Cu<sub>2</sub>NiAsS<sub>4</sub>(100) surface (I-42m), thickness t = 7.8 Å
functional: HISS
vacuum work function: 5.34 eV

YRu<sub>2</sub>CP(100) surface (Cmcm), thickness t = 7.5 Å
functional: SevenNet-l3i5 (machine-learned potential)
surface formation energy: 1.50 J/m^2